DFT results

Within r2SCAN, orthorhombic Mo3B4 (space group No. 71) (rich: B) is found to have a surface energy of the most stable facet and termination in the B-rich limit of 2.01 J/m^2 and a work function Φ for the most stable facet and termination at the B-rich limit of 4.76 eV.